Computed values

With rVV10, we obtain for CsCl-type AuLi (space group Pm-3m, cubic) (remark: doubtful) a mean Fermi velocity of 9.083 10⁵ m/s. With WC, we obtain for Ge (space group P63/mmc, hexagonal) (remark: doubtful) a mean Fermi velocity of 12.57 10⁵ m/s. With DFT-PBEsol, we obtain for Ta2WRu9 (space group P4/mmm, tetragonal) a volume of 14 Å³ per atom. Calculations on MgSbF5 (space group P21/c, monoclinic) (+1.6% biaxial strain in the (010) plane) with DFT-PBE yield a volume of 15 Å³ per atom.